First-principles data

HfTiN2 [No. 5] by PBE => density of states within about 0.4 eV of the Fermi energy 0.389 states/eV per atom
Al4B4N5As3 [No. 156] by PBE => density of states within about 0.4 eV of the Fermi energy 0.123 states/eV per atom